compound, space group, system, theory, remark, specific surface energy [J m-2]
Ba2TaAs3 (barium tantalum arsenide), #63, "(100) surface plane, 19.2 Å thin film", DFT-PBEsol, -, 0.59
Ti-Mo-Co compound Ti6MoCo5, #65, "(010) surface plane, 12.5 Å thin film", DFT-PBEsol, -, 2.18
(010)-oriented MgHg4SeTe4 surface, #44, 6.8 Å thin film, hybrid DFT (HSE06), doubtful: it includes the strain energy of another functional's geometry, 0.21
Ag-Cu compound Ag2Cu3, #123, "(101) surface plane, 8.3 Å thin film", hybrid DFT (HSE06), doubtful: it includes the strain energy of another functional's geometry, 1.19
NbV2C, Cmcm, "(010) surface, 8.8 Å film", r2SCAN+D3(BJ)-ATM, -, 3.34
BaPdO3 (barium palladium oxide), #12, "(100) surface plane, 9.7 Å thin film", DFT (r2SCAN), -, 0.51
VPtB, Cmcm, "(001) surface, 7.3 Å film", r2SCAN+SOC, doubtful: it includes the strain energy of another functional's geometry, 2.93
Pt-Pd compound Pt4Pd3, #71, "(010) surface plane, 9.8 Å thin film", r2SCAN+SOC, doubtful: it includes the strain energy of another functional's geometry, 1.92
CdHg2S3 (cadmium mercury sulfide), #9, "(010) surface plane, 6.2 Å thin film", DFT (r2SCAN), -, 0.38
Rh2Pd, P-3m1, "(0001) surface, 13.2 Å film", DFT-PBEsol, -, 2.64
(100)-oriented gallium tantalate surface, #12, 12.0 Å thin film, DFT (r2SCAN), -, 1.93
(11-20)-oriented Ge5SSe3Te surface, #160, 4.0 Å thin film, DFT (r2SCAN), -, 0.19
Mg-Y-Pt compound MgYPt2, #225, "(110) surface plane, 9.4 Å thin film", DFT-PBEsol, -, 1.14
Ta-Mo compound Ta3Mo, #12, "(100) surface plane, 13.8 Å thin film", PET-MAD-S 1.6 (machine-learned potential), -, 2.71
RuRh4, I4/m, "(001) surface, 7.5 Å film", hybrid DFT (HSE06), doubtful: it includes the strain energy of another functional's geometry, 2.91
(001)-oriented epsilon-iron monosilicide surface, #198, 4.4 Å thin film, MACE-MPA-0 (machine-learned potential), -, 2.07